Crystal & Space group & System & Functional & Remark & Result \\
\hline
RuAl2 & No. 139 & hafnium substituting for ruthenium (Hf_Ru), 1 of 9 replaced & DFT (PBEsol) & doubtful & net spin moment of the cell 0.329 μB; largest spin moment on one atom 0.081 μB \\
KNaPb2Br6 & No. 146 & aluminum substituting for lead (Al_Pb) (site 1 of 2), 1 of 6 replaced & SOGGA & doubtful: the moment doesn't fit the electron count, so bands are partly filled on this k-mesh & net spin moment of the cell 0.778 μB; largest spin moment on one atom 0.141 μB \\
Ca2MnBiO6 & No. 12 & - & MACE-MPA-0 (machine-learned potential) & not the ground state & lowest optical phonon at the zone centre (negative if imaginary) -59.86 cm⁻¹ \\
Mg3CdSe4 & No. 215 & - & hybrid DFT (HSE06) & - & volume 27.0 Å³/atom \\
V12ZnHg3N2 & I4mm & - & DFT (r2SCAN) & - & formation energy -0.24 eV/atom \\
Ir2Ni4In2C & No. 123 & neutral indium-on-iridium antisite defect (In_Ir), 36 atoms per supercell & DFT (PBEsol) & doubtful: the average over energy may be far from the value at the Fermi level itself, and can even change the other way & density of states within about 0.4 eV of the Fermi level 0.492 states/eV per atom \\
TaWSSe3 & No. 187 & vanadium substituting for tantalum, 1 of 6 replaced & optB88-vdW & - & density of states within about 0.4 eV of the Fermi level 0.376 states/eV per atom; spin polarisation near the Fermi level -4.02 %; net spin moment of the cell 2.042 μB; largest spin moment on one atom 1.113 μB \\
alpha-sodium antimony disulfide(001) & - & film thickness 8.5 Å & hybrid DFT (HSE06) & - & surface energy 0.19 J/m2 \\